Computed values

crystal	system	functional	remark	vertical level above valence band of Si0.75Ge0.25 (charge 0 to -1) [eV]	relaxation energy after the vertical transition (charge 0 to -1) [eV]	vertical level above valence band of Si0.75Ge0.25 (charge -1 to 0) [eV]	relaxation energy after the vertical transition (charge -1 to 0) [eV]	mass-weighted displacement ΔQ between the charge states (0/-1) [amu^½ Å]
interstitial H near the interface of SiO2 on Si0.75Ge0.25(110) strained to Si	2.2 Å into the Si0.75Ge0.25 from interface 1, bonded to 2 Si at charge +1, bonded to 1 Si at charge -1	HSE06	one site in one model; this method missed its lab check	1.08	0.42	0.18	0.48	3.5